TiRhAs (space group F-43m) was studied in PBEsol, where its conduction-band effective mass equals 0.59 m_e.
Mg₅S₄Se (space group I4/mmm) was studied in r²SCAN+rVV10 (remark: doubtful), where its conduction-band effective mass equals 0.35 m_e.
Within r2SCAN, Sr₂CdO₂ClBr (space group I4mm) is found to have a conduction-band effective mass of 0.33 m_e.
CdZn₂S₃ (space group I-4m2) (+2.25% biaxial strain in the (001) plane) was studied in LDA, where its conduction-band effective mass equals 0.14 m_e.